| Compound | System | Theory | Remark | Reaction energy of the ligand's uptake [eV] |
|---|---|---|---|---|
| InF3(01-12) | reaction In* + PEt3(g) → In(PEt3)* at a top In atom (originally bonded to 6 F), 1.17 nm² cell | ωB97M-V//r²SCAN+rVV10 | not checked against measurements | -1.59 |
| (112̄0) facet of α-AlF₃ | reaction Al(C2H5)2* + F* + Zn(C2H5)2(g) → Al(C2H5)3* + ZnF(C2H5)(g) at a top Al atom (originally bonded to 5 F), 1.39 nm² supercell | ωB97M-V//r²SCAN+rVV10 | not checked against measurements; a state may be metastable | 1.36 |
| bare anatase TiO2(101) | reaction Ti(CH3COO)2* + CH3COOH(g) → Ti(CH3COO)3* + H* (on O) at a top Ti atom (originally bonded to 5 O), 1.55 nm² cell | ωB97M-V//r²SCAN+rVV10 | not checked against measurements; a state may be metastable | -1.06 |
| ScF3(100) at its sixfold site | reaction Sc* + PMe3(g) → Sc(PMe3)* at a top Sc atom (originally bonded to 6 F), 1.62 nm² cell | rev-vdW-DF2//r²SCAN+rVV10 | not checked against measurements; a state may be metastable | -1.09 |
| BaF₂(111) slab | reaction Ba* + F* + H2(g) → BaH* + HF(g) at a top Ba atom (originally bonded to 7 F), 1.48 nm² supercell | rev-vdW-DF2//r²SCAN+rVV10 | not checked against measurements | 2.45 |
| F-terminated β-Ga₂O₃(010) (11.6 F/nm²) | reaction Ga(CF3COO)2* + F* + CF3COOH(g) → Ga(CF3COO)3* + HF(g) at a top Ga atom (originally bonded to 3 F and 2 O), 1.37 nm² supercell | rev-vdW-DF2//r²SCAN+rVV10 | not checked against measurements; a state may be metastable; the surface is metastable, as it has a lower form | 0.40 |
| clean CuO(111) slab | reaction Cu* + H(Me2amd)(g) → Cu(Me2amd)* + H* (on O) (Me2amd = N,N'-dimethylacetamidinate) at a top Cu atom (originally bonded to 3 O), 1.39 nm² supercell | rev-vdW-DF2//r²SCAN+rVV10 | not checked against measurements; its electronic state is in doubt; r2SCAN+rVV10 distorts this crystal's cell | -1.77 |
| LaCl₃(101̄0) slab | reaction La* + Cl* + H(Me2amd)(g) → La(Me2amd)* + HCl(g) (Me2amd = N,N'-dimethylacetamidinate) at a top La atom (originally bonded to 8 Cl), 1.96 nm² supercell | rev-vdW-DF2//r²SCAN+rVV10 | not checked against measurements | 0.49 |